chromium iron silicide Cr3Fe2Si2 (#160) | DFT (r2SCAN) | magnon stiffness: 1500 meV Å² | exchange stiffness constant: 18 pJ/m
intermetallic V2CrRh (#123) | DFT (r2SCAN) | magnon stiffness: 3070 meV Å² | exchange stiffness constant: 24 pJ/m
Ra2YIrO6 (Fm-3m) | DFT (r2SCAN) | magnon stiffness: 448 meV Å² | exchange stiffness constant: 2.4 pJ/m
cesium potassium iridium oxide Cs3K2IrO6 (#12) | DFT (r2SCAN) | magnon stiffness: 108 meV Å² | exchange stiffness constant: 0.37 pJ/m
intermetallic Pd4Pt4Au (#139) | DFT (r2SCAN) | magnon stiffness: 571 meV Å² | exchange stiffness constant: 4.9 pJ/m
silver magnesium fluoride Ag2Mg2F7 (#227) | DFT (r2SCAN) | magnon stiffness: 434 meV Å² | exchange stiffness constant: 1.3 pJ/m
cobalt phosphide CoP (#62) | DFT (r2SCAN) | magnon stiffness: 428 meV Å² | exchange stiffness constant: 2.2 pJ/m
NaV2Br8 (C2/m) | DFT (r2SCAN) | magnon stiffness: 182 meV Å² | exchange stiffness constant: 0.61 pJ/m
intermetallic Ti5NbCo6 (#71) | DFT (r2SCAN) | magnon stiffness: 712 meV Å² | exchange stiffness constant: 12 pJ/m
lanthanum nickel oxide LaNiO3 (#167) | DFT (r2SCAN) | magnon stiffness: 373 meV Å² | exchange stiffness constant: 2.6 pJ/m
intermetallic Rh3Sn (#139) | DFT (r2SCAN) | magnon stiffness: 443 meV Å² | exchange stiffness constant: 2.6 pJ/m
strontium platinum rhodium oxide SrPt3Rh4O12 (#204) | DFT (r2SCAN) | magnon stiffness: 378 meV Å² | exchange stiffness constant: 1.1 pJ/m